Computed values

atomic H adsorbed on GaN(10-10), with one F on each top Ga and one H on each top N, coverage of 1.01 nm⁻² | r2SCAN+rVV10 (remark: not checked against measurements; a self-trapped state could be lower; the gap nearly closes, so it's sensitive to the cell and method) | adsorbate binding energy E<sub>b</sub> (more negative = stronger binding) -0.52 eV | adsorption energy using one-half the total energy of free H<sub>2</sub> as the zero 1.82 eV
amorphous In-Ga-Zn oxide (In:Ga:Zn = 2:1:1), Zn atom (bonded to 4 O; 2.85 Å from the defect) at interstitial H (charge -1; as H on metal; nearest metals Zn at 1.6 Å, In at 2.0 Å, In at 2.4 Å, Zn at 2.8 Å and Ga at 3.7 Å) | LAK on r2SCAN geometries (remark: such values missed their lab check; a learned potential made the glass; usually not the lowest form at this charge; includes a lasting rearrangement of the glass) | QCC C_Q for Zn-67 20.6 MHz
asymmetric 61.9° grain boundary (1 -5 5)/(-7 -1 1) (Σ17) in fcc Al | DFT-r2SCAN | excess volume per unit area 0.36 Å | shortest Al–Al interatomic distance 2.68 Å
BaIr<sub>2</sub>Si<sub>2</sub> (space group P2<sub>1</sub>/c), r²SCAN geometry, b < c < a setting | HSE06 + Boltzmann transport with a constant mean free path (remark: the same calculation in r2SCAN missed its lab check; so anisotropic that a polycrystal's value can lie far from the mean) | directional mean of the ordinary Hall coefficient for ω<sub>cτ</sub> ≪ 1 at 295 K (R<sub>H</sub> < 0 for electrons) 3.68 ×10⁻¹⁰ m³/C
the gas-phase dissociation GeCl2(OiPr) → GeCl2 + OiPr | ωB97M-V//ωB97X-D3(BJ) (remark: not checked against measurements) | BDE at 0 K 1.70 eV
surface reaction CF<sub>3</sub>CO_ads → CF<sub>3</sub>_ads + CO_ads over Rh(111) | optB88-vdW//rev-vdW-DF2 (remark: the same calculation in rev-vdW-DF2 missed its lab check) | activation energy (E<sub>a</sub>) relative to the adsorbed reactant state 1.40 eV
CH<sub>3</sub>CH<sub>2</sub>CH<sub>3</sub> on the mixed aluminum/iridium-terminated IrAl (110) surface | detailed balance with unit sticking on optB88-vdW//rev-vdW-DF2 (remark: the same calculation in rev-vdW-DF2 missed its lab check on binding energies) | log10 k<sub>des</sub> (s⁻¹) at 200 °C 11.2 | log10 k<sub>des</sub> (s⁻¹) at 300 °C 11.8 | log10 k<sub>des</sub> (s⁻¹) at 400 °C 12.2
a-HfO<sub>2</sub> (6.7 OH/nm²), (cyclopentadienyl)tris(dimethylamido)hafnium adsorbed on a full inhibitor layer of butyltrihydroxysilane (bound by Si(nBu)(OH)3 + OH* → SiC4H11O3* + H2O; 4.2 per nm²), less one molecule per cell,, 1.19 nm² periodic slab model | ωB97M-V//r2SCAN+rVV10 (remark: not checked against measurements; includes a rearrangement of the surface; one patch of a glass that a learned potential made; the reference layer relaxed to a lower form) | adsorption energy of the intact molecule, negative when bound -1.09 eV